Simulation summary

formula, symmetry, case, theory, remark, result
Li3CeBi2, P-3m1, +0.75% biaxial strain in the (10-10) plane, HSE06, -, maximum site-projected spin moment 0.994 Bohr magnetons; elastic strain energy 0.264 meV per atom; average of the two in-plane principal stresses (tension taken as positive) 0.643 GPa
thortveitite-type Co2As2O7, -, at 5 GPa, mBJ, -, calculated bandgap energy 3.82 eV
Al6P3AsSb2, "P3m1, trigonal", -, PBEsol, -, modulus of rigidity (Hill average) 33.91 GPa; Hill-averaged Young's modulus 87.43 GPa; C11 115.8 GPa; C12 49.76 GPa; C13 36.81 GPa; C33 144.2 GPa
Pd2Cu2Sn, I4mm, on the lattice of Au2Cu2Sn, vdW-DF-cx, doubtful: it relaxed to a cell whose proportions differ from the given one's by over 8%, density of states within about 0.2 eV of the Fermi energy 0.347 states/eV per atom